Simulation summary

InOH (Fddd) by r2SCAN+D3(BJ)-ATM → electron effective mass 0.51 m_e
LaScO3 (C2/m), 9 GPa by GGA-PBE (remark: doubtful) → electron effective mass 1.44 m_e
SnSi6C7 (R3m), 4 GPa by GFN1-xTB (tight binding) → electron effective mass 0.75 m_e
MgZn3O4 (P3m1), -0.5% biaxial strain in the (11-20) plane by GGA-PBEsol → electron effective mass 0.20 m_e
Zn2SiO4 (I-42d), +1.5% biaxial strain in the (001) plane, other dimensions held by mBJ → electron effective mass 0.43 m_e
MgSn5O6 (Cm) by vdW-DF → electron effective mass 0.33 m_e
HfSnO4 (P2/c) by GGA-PBE → electron effective mass 0.42 m_e
PbCdTe2 (Cm) by rev-vdW-DF2 (remark: doubtful) → electron effective mass 0.48 m_e